At the r²SCAN level, a neutral Hf-on-Zr antisite (site 2 of 2) in ScHfZr6 [P-6m2] (24-atom cell) shows an average nearest-neighbor outward relaxation at the defect site of -0.010 Å and a max. displacement of host atoms of 0.012 Å.
At the HSE12 level, trigonal Zr₃Ti₃CoSe₂ [No. 157] shows an electronic DOS in a window of about ±0.4 eV centered on the Fermi energy of 0.434 states/eV per atom.
According to r²SCAN, orthorhombic Ba₃SiCl₂ [No. 71] has an enthalpy of formation of -1.69 eV atom⁻¹.
According to rev-vdW-DF2, Bi_V (next to 6 Se) in trigonal Mo₂V₂S₃Se₅ [No. 156] (1 in 6) has an electronic DOS in a window of about ±0.4 eV centered on the Fermi energy of 0.382 states/eV per atom, a spin polarization P close to the Fermi level of -13.22 %, a total magnetic moment per cell of 1.681 μ_B and a highest spin moment of any atom of 0.668 μ_B.
At the GGA-PBEsol level, tetragonal AuZn₂Ga [No. 123] (remark: without LO-TO splitting) shows a maximum zone-center phonon frequency (no LO-TO splitting) of 218 1/cm.
At the HSE level, the (001) surface of BaPtGa [P213] (6.8 Å film) (remark: doubtful: it includes the strain energy of another functional's geometry) shows a surface energy γ of 0.77 J m-2.
At the r²SCAN+rVV10 level, orthorhombic MoCoNi₂(001) [No. 63] (8.3 Å film) shows a surface energy γ of 2.85 J m-2.
According to HSE, the (110) surface of Ti3NbFe2 [P4/mmm] (4.1 Å film) has an electronic DOS in a window of about ±0.2 eV centered on the Fermi energy of 0.752 states/eV per atom.